First-principles data

ZnTe (F-43m) / DFT (LDA) / computed largest energy gap near the Fermi level: 1.337 eV / computed occupied-unoccupied gap: 1.337 eV [measured: band gap = 2.26 eV (bulk)]